First-principles data

1. Sc-Au-Ga compound ScAuGa (P6̄m2, hexagonal): PET-MAD-S 1.6 (machine-learned potential) stiffness matrix element C44 44.20 GPa, highest Gamma-point phonon wavenumber of the calculated cell 233.7 cm^-1, ν (Hill average) 0.306, aggregate compressional wave velocity V_P 4.077 km s⁻¹, aggregate shear-wave velocity V_S 2.154 km s⁻¹, Debye temperature Θ_D from the average sound velocity 270.7 K